Simulation summary

[PET-OMat-S (machine-learned potential)] Ba2YCu3O8 (space group P4/mmm, tetragonal), ε_biax = -1% in the (001) plane: average volume per atom = 13 Å^3/atom